Simulation summary

With r2SCAN on r2SCAN+rVV10 geometries, we obtain for a C atom (bonded to 2 H, C and P) of intact adsorbed BuPO3H2 on hydroxylated m-HfO$_2$(-111) with terminal and bridging OH coverages of 2.3 and 2.3 nm⁻² (coverage 0.76 per nm²) (remark: at best metastable, as a reacted form is lower) a ground-state Bader charge of C of -0.61 e, a C Bader charge (core-hole state, incl. hole charge) of -1.37 e and an adsorbate Bader electron gain in the core-hole state (overstates charge transfer) of 0.11. With HISS, we obtain for a single H atom trapped in an O vacancy in low-density amorphous InGaZnO$_4$ (5.53 g cm⁻³) (Fermi level at the conduction band minimum, against ½O2 and ½H2) (remark: a learned potential made the glass; not checked against measurements; some of its traps are shallow in r2SCAN, and may ionise in a larger cell) a std. dev. of formation energy over sites, q = -1 of 0.57 eV. Calculations on tetragonal (P42/nmc) ZrO2 with Ba on 6.25% of the cation sites and W on 6.25% of the cation sites (stress-free, one quasi-random Zr28Ba2W2O64 cell) with r2SCAN+rVV10 (remark: the tetragonal cell is distorted, and is tetragonal only on average) yield an average Z*$_{Born}$(Ba) of 2.87 e, an average Z*$_{Born}$(Zr) of 5.43 e, an average Z*$_{Born}$(W) of 6.33 e and an average Z*$_{Born}$(O) of -2.66 e. With PBE0-D3(BJ)//ωB97X-D3(BJ), we obtain for the reaction ZrHF$_3$(g) + e⁻ → ZrF$_3$⁻(g) + H(g) (remark: not checked against measurements) a reaction threshold energy from thermochemistry at 0 K of 2.11 eV. Calculations on the reaction ZrBr* + F* + SiBr4(g) → ZrBr2* + SiFBr3(g) at a top Zr atom (originally bonded to already come out onto the surface, 6.4 Å from its site, and has 6 F) on fluorinated monoclinic ZrO2(-111), with 18.0 F per nm² (in a rebuilt form of the surface, 1.33 nm² cell) with r2SCAN+rVV10 (remark: not checked against measurements; a state may be metastable; the surface has many rebuilt forms, and lower ones may exist; the surface is metastable, as it has a lower form) yield an energy of reaction for ligand uptake of -0.31 eV. Calculations on gaseous ZnH(SiH3) (name: hydrido(silyl)zinc) with binary-encounter-Bethe (BEB) theory on Hartree-Fock orbitals with an ωB97M-V threshold (remark: not checked against measurements) yield a maximum total electron ionization cross section σ$_{max}$ of 7.94 Å² and an electron energy at the ionization cross section maximum of 63 eV. With r2SCAN, we obtain for near-interface Al_In plus H in an a-HfO$_2$/a-In$_3$GaZn$_2$O$_8$ stack (1.5 Å into the amorphous In3GaZn2O8 from interface 1) (remark: one site in one model; the passivant doesn't stay bonded at the defect; its depth differs with its charge; not checked against measurements) a binding energy E$_b$ referenced to an isolated H atom, positive for a bound state, with the defect charge unchanged at +1 of 4.71 eV, a H binding energy with E$_F$ at the valence band edge of a-In$_3$GaZn$_2$O$_8$ (free-atom reference, positive = bound) of 4.57 eV, a H binding energy with E$_F$ at midgap of a-In$_3$GaZn$_2$O$_8$ (free-atom reference, positive = bound) of 3.98 eV and an energy gain on capture of a free H atom (positive if bound), Fermi level at the a-In$_3$GaZn$_2$O$_8$ conduction band minimum of 3.39 eV. Calculations on the gas-phase reaction TiCl4 + cyclo[CH2SiH2CH2SiH2] → Ti(CH2SiH2CH2SiH2Cl)Cl3 (second reactant: a molecular model of a carbosilane ring of two Si; surface modeled: a low-k organosilicate) with ωB97X-D3(BJ) yield a molar reaction entropy Δ$_r$S at T = 298 K and p = 1 bar of -141.4 J/(mol K) and a ZPE contribution to the enthalpy of reaction of 3.7 kJ/mol. With ωB97M-V without VV10//ωB97X-D3(BJ), we obtain for gaseous IrMeF3 (name: trifluoro(methyl)iridium) (remark: a ground state's spin is unsure) a μ$_{tot}$ of 3.30 D. Calculations on Si-terminated IrSi(011) with adsorbed cyclo[CH(SiCl$_3$)CHCHCHCH] (axes b < a < c) with RPBE//rev-vdW-DF2 (remark: the same calculation in rev-vdW-DF2 missed its lab check) yield an adsorption energy E$_{ads}$ (negative = bound) of -0.51 eV and a formation energy relative to HCl(g), SiH$_4$(g), CH$_4$(g) and H$_2$(g) of 4.01 eV. Calculations on chromium atom replacing platinum in a free-standing 1T-PtSe$_2$ monolayer with rev-vdW-DF2 (remark: a lower bound, as the guest's own compounds aren't counted; not checked against measurements) yield a neutral defect formation energy (Pt-rich, Cr from bcc Cr) of 0.33 eV and a neutral defect formation energy (Se-rich, Cr from bcc Cr) of -0.55 eV. Calculations on an O atom (bonded to 3 In and 1 Zn; 3.16 Å from the defect) at interstitial H (charge -1; as H on metal; nearest metals In at 1.9 Å, In at 2.3 Å, Zn at 2.6 Å, Zn at 2.9 Å and In at 3.2 Å) in a-In-Zn-O (cation ratio In:Zn = 5:1) with LAK on r2SCAN geometries (remark: such values missed their lab check; a learned potential made the glass; usually not the lowest form at this charge) yield a nuclear quadrupole coupling constant C_Q of ¹⁷O of 1.42 MHz. With dielectric-dependent r2SCAN hybrid on r2SCAN geometries, we obtain for the threading mixed (a+c) dislocation in zinc oxide (ZnO) in P6$_3$mc (Burgers vector 1/3⟨11-23⟩, line along [0001], glide plane (1-100), core structure: 5/7 ring, dipole array with cores 18 Å apart) (remark: not checked against measurements) an E/L (core + elastic) of 1.919 eV/Å. With r2SCAN, we obtain for a free-standing 1.1 nm thick (100) film of cobalt silicide (CoSi) in P2$_1$3 (20 atomic layers, both faces Co/Si-terminated and cut 1.32 Å above the next Co/Si layer) (remark: this method missed its lab check on elements' work functions; magnetic here, unlike the bulk, perhaps spuriously) a WF of 4.79 eV. Calculations on CCC adsorbate on NiSi$_2$(111), Si-terminated with rev-vdW-DF2 (remark: this method missed its lab check) yield a formation energy w.r.t. CH$_4$(g) + H$_2$(g) of 6.78 eV. With RPBE on rescaled r2SCAN geometries (VASP), we obtain for the Ag vacancy at the intrinsic stacking fault on (111) in Ag in Fm-3m (remark: not checked against measurements) a ΔE$_{seg}$ (site adjacent to the fault plane, nearest position, negative = segregation favored) of -0.003 eV. With ωB97X-D3(BJ), we obtain for gaseous Si(CF3)F2⁺ (singlet, cation of: difluoro(trifluoromethyl)silicon) a zero-point vibrational energy (ZPVE) of 0.567 eV, a harmonic wavenumber of the lowest-frequency vibration of 32 1/cm and a highest harmonic vibrational frequency of 1279 1/cm. Calculations on the reaction B-O + HCl → B-Cl + H-O of one molecule with one B-O bond in borophosphosilicate glass with a 3:2:14 molar ratio of boron to phosphorus to silicon (model composition Si$_{28}$B$_6$P$_4$O$_{75}$) (mean over 3 typical bonds) with r2SCAN on r2SCAN+rVV10 geometries (remark: barely checked against measurements; the glass is a bond-switching model; probably about 0.2 eV too low, to judge by coupled cluster on molecules; at some sites the attacked bond doesn't fully break) yield a saddle-point energy (isolated molecule + pristine glass taken as zero) of 1.62 eV and an activation energy relative to the molecule's lowest-energy state next to the bond of 1.51 eV. Calculations on the wet-etch step in which aqueous H$_2$F$_3$⁻ breaks the Si-O bond of the SiO$_2$ cluster model Si(OSiH$_3$)$_3$-OH (3 further explicit waters, etchant at 1 mol/L, associative path) with LC-ωPBE-D3(BJ)/SMD//B3LYP-D4 (remark: this method missed its lab check) yield a free energy of activation ΔG$_{act}$ (25 °C, max. rise from reactants or any prior minimum) of 58.4 kJ/mol and a decadic logarithm of the Eyring–Polanyi rate per bond in s⁻¹ at 25 °C with etchant at 1 mol dm⁻³ of 2.6. Calculations on free-standing defect-free graphene with one Cu adatom, at 2% biaxial tensile strain with r2SCAN+rVV10 (remark: not checked against measurements) yield a ΔE‡ for passage through the sheet, relative to the landing site of 8.22 eV. With PBEsol, we obtain for tetragonal (P42/nmc) Hf0.5Zr0.5O2 with Ba on 3.12% of the cation sites and compensating vacancies on 1.56% of the O sites (clamped to the polar phase's (001) plane at +2% biaxial strain, in its own lowest orientation, one quasi-random Zr16Hf15BaO63 cell) (remark: the same calculation in r2SCAN+rVV10 missed its lab check; the tetragonal cell is distorted, and is tetragonal only on average) a ⟨ε^S⟩, static relative permittivity of 40.4, an ε$_⊥$ at constant strain (4-fold axis in-plane) of 46.6, a lowest principal low-frequency permittivity at constant strain, electronic plus ionic of 23.7, an intermediate principal static dielectric constant at constant strain of 46.6 and a largest principal static dielectric constant at fixed strain of 51.0. Calculations on Ba-doped polar orthorhombic ZrO$_2$ (Pca2₁) with Ba on 3.12% of cation sites and charge-compensating vacancies on 1.56% of O sites ((001) film at +2% biaxial strain, one quasi-random Zr31BaO63 cell) with r2SCAN+rVV10 yield a cell volume per cation of 35.20 Å3, an avg. polar displacement of anions vs. ideal fluorite lattice sites of 0.261 angstrom and a σ$_∥$ (mean in-plane stress, tensile positive) of 7.3 GPa. Calculations on an O atom (bonded to 3 Ga; 2.73 Å from the defect) at an O vacancy holding two H (charge +2; as one H on metal and a hydroxyl; the missing O was bonded to 3 Ga; nearest metals Ga at 1.8 Å, Ga at 1.9 Å, Ga at 2.4 Å, Ga at 3.1 Å and Ga at 3.5 Å) in amorphous Ga$_2$O$_3$ with r2SCAN (remark: such values missed their lab check; a learned potential made the glass) yield a nuclear quadrupole coupling constant C_Q of ¹⁷O of 6.08 MHz and an asymmetry parameter of the nuclear quadrupole interaction of 0.51. Calculations on the gas-phase dissociation WH2F4⁺ (rearranged) → WH2F3 + F⁺ with ωB97M-V//ωB97X-D3(BJ) (remark: not checked against measurements) yield a dissociation energy at 0 K of 13.46 eV.